First-principles data

formula & space group & theory & calculated band gap [eV] & observed \\
\hline
Sr2IrO4 & I4/mmm & DFT-r2SCAN & 0.00 & Sr2IrO4 (I41/acd): band gap = 0.24 eV \\
chalcopyrite CdSnP$_2$ & I$\bar{4}$2d & rSCAN & 0.79 & band gap = 1.17 eV (chalcopyrite) \\